When Pr_Ce in Ce1 Cs1 Cu1 S3 [Cmcm] (1 of 6 replaced) is calculated with GGA-PBEsol, the net μ_spin per cell is 1 μ_B and the maximum local spin moment is 1.384 μ_B.
When Mg_Cd in zinc blende cadmium(II) selenide [F-43m] (1 of 16 replaced) is calculated with r²SCAN, the lattice constant a is 6.122 Å, the ⟨dNN⟩ (dopant site, 4-fold coordination) is 2.581 Å and the relative change in volume per atom is -0.581 %.
We ran LDA on Sn_Sb (site 2 of 3) in Bi1 Ge2 Sb3 Te8 [Cm] (1 of 9 replaced) (remark: doubtful: it includes the strain energy of another functional's geometry) and found that its substitution energy is -0.28 eV.
When Ba1 Ca2 O9 Sc1 Ti2 [P-3m1] is calculated with GGA-PBEsol (remark: doubtful: the cell and its end members may not have kept one structure), the enthalpy of mixing ΔH_mix from the P-3m1 end members Ba₃ScTi₂O₉ and Ca₃ScTi₂O₉ is 8.964 meV/atom.
When a neutral N interstitial in Ta2PdC [R-3m] (28-atom cell) is calculated with r²SCAN, the maximum host-atom displacement is 0.213 Å.
When Ca2 Pd1 Sr1 Y1 [P2/m] is calculated with r²SCAN, the average DOS within approximately ±0.4 eV of the Fermi level is 0.843 states/eV per atom.
When neutral V_Cu in Ba3 Cu2 O9 Ru1 [P-3m1] (30-site supercell, all Δμ = 0 relative to the elemental phases) is calculated with r2SCAN+rVV10 (remark: doubtful: the cells may be in different spin or electronic states, so their differences needn't come from the stated change), the formation enthalpy is 3.25 eV.
When L21 MnCo₂Al is calculated with LDA, the average DOS within approximately ±0.4 eV of the Fermi level is 0.762 states/eV per atom, the spin polarisation near the Fermi level is 71.25 % and the maximum local spin moment is 2.517 μ_B.
When Na1 Sb1 Se2 [C2/m] is calculated with TASK, the median optical transition energy is 4.134 eV.
We ran HSE06 on Ag_Pd (site 2 of 2) in TiAl3-type TaPd₃ (1 of 27 replaced) and found that its average DOS within approximately ±0.4 eV of the Fermi level is 0.280 states/eV per atom.
We ran r²SCAN on Ga6 La1 Pt4 [P-6m2] and found that its average DOS within approximately ±0.4 eV of the Fermi level is 0.365 states/eV per atom.
When the (001) surface of Bi2Te2Se [P21/m] (11.9 Å film) is calculated with LDA, the ionization energy is 4.47 eV.
When the (311) surface plane of L12-ordered CrPt₃ (thickness t = 5.8 Å) is calculated with HISS, the E_vac − EF is 4.86 eV.
When Au1 Ga2 Rh1 Sr1 [P4/nmm] is calculated with HSE06, the average DOS within approximately ±0.4 eV of the Fermi level is 0.325 states/eV per atom.
When Si_Ge in stannite CZGeS [I-42m] (1 of 5 replaced) is calculated with BEEF-vdW, the substitution energy is -0.79 eV.
When Nb1 Se4 W1 [Pmma] is calculated with BEEF-vdW, the average DOS within approximately ±0.4 eV of the Fermi level is 0.508 states/eV per atom.
We ran HSE12s on In3Ga3N5As [Cm] and found that its average DOS within approximately ±0.4 eV of the Fermi level is 0.055 states/eV per atom.
We ran rVV10 on As_Se (site 1 of 2) in B1 P1 Se4 [P222] (1 of 32 replaced) (remark: doubtful: the cell isn't fully relaxed) and found that its substitution energy is 0.85 eV.
When Bi_Po in La2 Po1 S2 [P-3m1] (1 of 6 replaced) is calculated with GGA-PBEsol (remark: doubtful: the moment doesn't fit the electron count, so bands are partly filled on this k-mesh), the net μ_spin per cell is 0.544 μ_B and the maximum local spin moment is 0.139 μ_B.
When a neutral Si vacancy (site 2 of 2) in TaTi3Si2Ge2 [Pmm2] (32-atom cell) is calculated with r2SCAN+SOC, the average DOS within approximately ±0.4 eV of the Fermi level is 0.597 states/eV per atom.
We ran HSE06@PBE on the (010) surface plane of I1 K1 O3 [P2₁/m] (thickness t = 12.7 Å) and found that its calculated smallest valence-to-conduction band gap at the same k-point is 4.662 eV. When bulk I1 K1 O3 (P1) is measured, the optical gap is 4.02 eV (single crystal, 298 K, optical absorption edge).
We ran r²SCAN on the (11-20) surface plane of C1 Hf2 Mg1 [R-3m] (thickness t = 6.5 Å) and found that its nearest-neighbor distance averaged over all atoms is 2.394 Å, its film thickness measured between the outermost atomic centers is 4.811 Å and its minimum interatomic distance is 2.091 Å.
When Ba1 La1 O4 V1 [Cmcm] is calculated with HSE06 (remark: doubtful), the calculated band gap is 0.81 eV.
When Al1 La3 O1 [Pm-3m] is calculated with GGA-PBEsol, the incompressibility is 74 GPa.
We ran GGA-PBEsol on Ge2 Mg1 O8 Zn3 [R-3m] and found that its aggregate compressional wave velocity VP is 7.068 km/s, its transverse wave speed cT in a polycrystalline solid is 3.657 km/s and its Debye temperature ΘD from the average sound velocity is 560.2 K.
We ran HSE06 on the (100) surface plane of Cd4 Se1 Te4 Zn1 [I-4m2] (thickness t = 6.7 Å) and found that its conduction band minimum below the vacuum level is 3.67 eV.
When vanadium substituting for Ti (site 3 of 3) in Al2 C2 Cr1 Ti3 [P3m1] (1 of 12 replaced) is calculated with GGA-PBEsol, the average DOS within approximately ±0.4 eV of the Fermi level is 0.506 states/eV per atom.
We ran HSE06 on the (11-20) surface plane of Hg1 S3 Te2 Zn4 [R3m] (thickness t = 4.1 Å) and found that its calculated band gap is 3.13 eV.
We ran r²SCAN on Ta_Hf (14-fold site) in Co1 Hf6 P2 [P31m] (1 of 18 replaced) and found that its substitution energy is 0.12 eV.
We ran r²SCAN on C2 Cr1 Sc2 [C2/m] and found that its D_calc is 4.098 g/cm^3, its nearest-neighbor distance averaged over all atoms is 2.017 Å, its lattice constant a is 10.26 Å, its lattice parameter b is 4.703 Å, its c lattice constant is 6.243 Å and its β angle of the conventional unit cell is 116.8 degrees.
When the (111) surface of Y6Al2O [Fm-3m] (16.4 Å film) is calculated with HSE06, the average DOS within approximately ±0.2 eV of the Fermi level is 0.855 states/eV per atom.
We ran r²SCAN on Ag_Mg in Cu4 Mg1 Sc1 [F-43m] (x_Ag = 12.5%) and found that its lattice constant a is 6.993 Å, its ⟨dNN⟩ (dopant site, 16-fold coordination) is 2.916 Å and its relative change in volume per atom is -0.381 %.